Formula & Space group & Case & Method & Remark & Computed band gap [eV] \\
\hline
GaIrRuCr & #216 & (110)-oriented surface, d$_{slab}$ = 10.5 Å & BEEF-vdW & not the ground state & 0.00 \\